Computed values

Task: estimate the r²SCAN result for orthorhombic uranium iridium silicide UIrSi2 in Immm (remark: doubtful; without LO-TO splitting).
Answer: highest optical phonon frequency at Γ 446 cm⁻¹

Q: What does r²SCAN give for orthorhombic intermetallic Sr4Ag3Sn in Pmm2 (biaxially strained by +3% in the (001) plane)?
A: The a-axis length is 4.658 angstrom, the unit-cell parameter b is 4.978 angstrom, the unit cell dimension c is 11.65 angstrom, the mass per unit volume is 4.872 g/cm3, the average nearest-neighbor distance is 3.134 angstrom and the minimum distance from Sn to its nearest neighbors is 2.958 angstrom.

Q: What does HSEsol give for monoclinic intermetallic MoIrNi in P21/m (biaxially strained by -1.5% in the (001) plane)?
A: The electronic density of states near the Fermi level (within about 0.2 eV) is 0.522 states/eV per atom, the energy difference ΔE with respect to the unstrained lattice is 8.772 meV per atom and the mean in-plane stress (negative in compression) is -6.968 GPa.

Q: What does HSE give for tetragonal Sr3Ge2O7 in I4/mmm (ε_[110] = -1.5%, uniaxial)?
A: The calculated direct band gap is 3.935 eV.

Task: estimate the HSE result for cubic ordered Mg0.25Cd0.75Po in P-43m.
Answer: formation enthalpy -0.51 eV/atom

Task: estimate the PET-OMat-S (machine-learned potential) result for monoclinic magnesium titanium nitride MgTi2N in C2/m (remark: doubtful).
Answer: lowest optical phonon frequency at Γ (imaginary shown as negative) 130.2 cm⁻¹

Task: estimate the PET-OMAD-S (machine-learned potential) result for CoRh2Te2Se2 in Imma.
Answer: lowest optical phonon frequency at Γ (imaginary shown as negative) 62.62 cm⁻¹

Q: What does HSE06+D3 give for triclinic C12H18Cd2Cl4N6Se2 in P-1 (remark: doubtful)?
A: The directionally averaged hole effective mass (harmonic mean) is 2.935 m₀.

Task: estimate the GGA-PBEsol result for tetragonal calcium bismuth oxide Ca7Bi3O2 in I4/mmm.
Answer: mass per unit volume 5.295 g/cm3, average nearest-neighbor distance 2.680 angstrom, a-axis length 4.700 angstrom, unit cell dimension c 26.68 angstrom and average first-shell bond length around the Ca site 3.075 angstrom

Q: What does OFR2 give for cubic strontium nitride chloride in Fd-3m?
A: The calculated energy gap is 1.46 eV.

Q: What does WC give for rhombohedral strontium titanium hydride SrTiH4 in R-3m?
A: The formation enthalpy is -0.40 eV/atom.

Task: estimate the optPBE-vdW result for monoclinic ordered Cu2Zn0.5Hg0.5SnSe3Te in Cm.
Answer: formation enthalpy -0.27 eV/atom

Q: What does r²SCAN give for rhombohedral indium titanium carbide InTi2C in R-3m?
A: The electronic density of states near the Fermi level (within about 0.2 eV) is 0.320 states/eV per atom and the average v_F is 4.574 10⁵ m/s.

Task: estimate the GGA-PBEsol result for trigonal iron cobalt silicide FeCoSi in P3m1 (+2% biaxial strain parallel to (11-20), zero out-of-plane strain).
Answer: net magnetization 0.97 μ_B/atom

Q: What does HSE give for KUF6 in R-3?
A: The highest spin magnetic moment among all atomic sites is 1.074 Bohr magnetons.

Q: What does DD-PBE0 give for C4H10O in P1?
A: The calculated energy gap is 10.09 eV.

Task: estimate the SevenNet-l3i5 (machine-learned potential) result for tetragonal intermetallic CoGaAl in P42/mmc.
Answer: Hill-averaged shear modulus G_H 62.51 GPa, VRH Young's modulus 161.6 GPa, C11 245.5 GPa, C12 46.61 GPa, C13 78.35 GPa and C33 276.9 GPa

Q: What does EAM (force field) give for hexagonal intermetallic FeCo3Ni3 in P63/m (biaxially strained by -2.4% in the (0001) plane)?
A: The energy difference ΔE with respect to the unstrained lattice is 15.88 meV per atom and the mean in-plane stress (negative in compression) is -10.21 GPa.

Q: What does r²SCAN give for ZrTaNi2Au2Al2 in P3m1?
A: The formation enthalpy is -0.47 eV/atom.

Task: estimate the PET-OMAD-S+D3(BJ) (machine-learned potential) result for hexagonal ordered BCl1.5I1.5 in P-6.
Answer: Hill-averaged shear modulus G_H 3.57 GPa, VRH Young's modulus 9.21 GPa, C11 17.60 GPa, C12 -0.54 GPa, C13 5.38 GPa and C33 10.45 GPa

Q: What does SevenNet-l3i5 (machine-learned potential) give for monoclinic intermetallic FePd4Ni4 in C2/m?
A: The formation enthalpy is -0.01 eV/atom.

Q: What does HSE06+D3(BJ) give for Ti2SiBiTe2 in P-4m2?
A: The calculated energy gap is 0.00 eV.

Task: estimate the PBE0 result for triclinic LuSeO3F in P-1.
Answer: calculated direct band gap 6.550 eV

Q: What does HSE give for tetragonal intermetallic RuPt4Zn in P4/mmm?
A: The average volume per atom is 14.5 A^3/atom.

Q: What does HSE12 give for orthorhombic intermetallic Sr4AuCd3 in Pmm2?
A: The electronic density of states near the Fermi level (within about 0.2 eV) is 0.634 states/eV per atom.

Q: What does SCAN+rVV10 give for tetragonal sodium aluminum selenide NaAlSe2 in I-42d (ε_[110] = -0.8%, uniaxial)?
A: The directionally averaged hole effective mass (harmonic mean) is 0.639 m₀.

Task: estimate the DFT-LDA result for tetragonal C5H12Se4 in I-4 (remark: doubtful: it includes the strain energy of another functional's geometry).
Answer: formation enthalpy -0.05 eV/atom

Q: What does SCAN+rVV10 give for MgNi2 in Fd-3m?
A: The formation enthalpy is -0.20 eV/atom.
In experiments on MgNi2 (MgNi2 type (C36), P63/mmc), the formation enthalpy is -55.3 kJ/mol (298 K).

Q: What does r²SCAN give for tetragonal intermetallic HfCdGa2 in P4/mmm?
A: The C13 is 69.61 GPa, the C33 is 190.5 GPa, the C44 is 43.89 GPa, the Poisson's ratio (Hill) is 0.294, the longitudinal wave speed c_L in a polycrystal is 4.178 km/s and the polycrystalline shear wave velocity is 2.256 km/s.

Task: estimate the HSE result for tetragonal TaVSi2As2 in P4mm (biaxially strained by +1.2% in the (110) plane).
Answer: calculated energy gap 0.00 eV

Q: What does r2SCAN+D3(BJ) give for ZrTiSe4 in P2/m (-3% uniaxial strain along [010])?
A: The a-axis length is 6.127 angstrom, the unit-cell parameter b is 3.559 angstrom, the unit cell dimension c is 6.397 angstrom, the mass per unit volume is 5.416 g/cm3, the average nearest-neighbor distance is 2.580 angstrom and the minimum distance from Se to its nearest neighbors is 2.555 angstrom.

Task: estimate the SCAN result for orthorhombic ordered In0.75Al0.25P0.5Sb0.5 in Amm2 (remark: doubtful: it includes the strain energy of another functional's geometry).
Answer: formation enthalpy -0.24 eV/atom